HSE06-D3(BJ)//r²SCAN+rVV10 gives the etch step (*Si)2(*SiI)SiI + HF(g) → (*Si)2SiIF + *SiHI (HF breaking the Si-Si dimer bond) on I-terminated Si(100)-(2×1) (one I per dimer atom) (1.18 nm² cell) (remark: not checked against measurements; includes the strain of a crowded layer) an adsorption energy ΔE_ads of the unreacted species (more negative = more strongly bound) of -0.21 eV and a product energy relative to the separated reactants of 0.33 eV.

RPBE//r²SCAN+rVV10 gives the reaction Ge-O-H* + GaMe3 → Ge-O-GaMe2* + CH4 (next cycle's ligand exchange; following O-H* + GeCl4 → O-GeCl3* + HCl and then O-GeCl3* + H2O → O-GeCl2(OH)* + HCl and then O-GeCl2(OH)* + H2O → O-GeCl(OH)2* + HCl and then O-GeCl(OH)2* + H2O → O-Ge(OH)3* + HCl; the grafted Ge is bonded to one O of the surface) on (101) surface of α-cristobalite SiO2 with 4.9 Q³ silanols per nm² (1.63 nm² cell) (remark: not checked against measurements) a binding energy of the reactant to the surface (negative if bound) of 0.20 eV, a reaction energy with reactants and products at infinite separation of -0.92 eV, a reaction energy from separated reactants to separated products at the most favorable site found of -1.07 eV, a reaction energy from isolated reactants to adsorbed products (before desorption) of -0.64 eV and an energy of desorption of the volatile reaction product of -0.29 eV.

rev-vdW-DF2//r²SCAN+rVV10 gives the reaction O-AlEt2* + H2O2 → O-AlEt(OEt)* + H2O (oxidant's insertion; following O-H* + AlEt3 → O-AlEt2* + C2H6; the grafted Al is bonded to one O and one OH of the surface) on hydroxyl-terminated α-Al2O3(0001), 15.3 bridging OH per nm² (1.37 nm² cell) (remark: not checked against measurements) an E_ads of the unreacted molecule (negative = bound) of -0.82 eV, an energy of the separated products relative to the separated reactants of -4.32 eV, a reaction energy from separated reactants to adsorbed products, before desorption of -4.78 eV and a desorption energy of the volatile product of 0.46 eV.

r²SCAN+rVV10 gives the etch step (*Ge)2(*GeH)Ge• + CH3F(g) → (*Ge)2(*GeH)GeF + CH3(g) (the dangling bond taking F from CH3F) on H-terminated Ge(100)-(2×1) (one H per dimer atom) (1.28 nm² cell) (remark: not checked against measurements) an adsorption energy ΔE_ads of the unreacted species (more negative = more strongly bound) of -0.23 eV, a ΔE_rxn with reactants and products at infinite separation of -0.08 eV, a reaction energy from separated reactants to adsorbed products of -0.24 eV and an E_des of the gaseous product of 0.16 eV.

RPBE//r²SCAN+rVV10 gives the etch step (*N)2(*NH)SiCl + H2O(g) → (*N)(*NH)SiCl(OH) + *NH (H2O breaking the Si-N back bond (to *N)) on β-Si3N4(0001) surface with 6.0 Cl atoms and 6.0 NH groups per nm² (1.50 nm² cell) (remark: not checked against measurements) an adsorption energy ΔE_ads of the unreacted species (more negative = more strongly bound) of 0.03 eV, a product energy relative to the separated reactants of 0.88 eV and a reaction energy ΔE at the best site identified (product minus isolated reactants) of 0.80 eV.